Calculated properties

PBEsol run on Zr6CrN7 (space group R-3m, #166) (remark: doubtful: it relaxed to a cell whose proportions differ from the given one's by over 8%) finished: density of states within about 0.4 eV of the Fermi level = 0.315 states/eV per atom, spin polarisation near the Fermi level = -8.69 %, largest spin moment on one atom = 1.867 μB